We ran DFT (r2SCAN) on Cu2Ag2In (Cm, #8) and found that its N(E) within ~0.4 eV of EF is 0.268 states/eV per atom, its largest normal-mode wavenumber at the simulation cell's Brillouin-zone center is 180.7 cm^-1 and its ΔH_mix relative to Ag4In (I4/m) and Cu4In (I4/m) is 65.92 meV atom⁻¹.
When Fe8Co2InSn (I4/mmm, #139) is calculated with TM, the N(E) within ~0.4 eV of EF is 0.803 states/eV per atom, the spin polarization near the Fermi level is -47.31 % and the maximum local spin moment is 2.688 μB.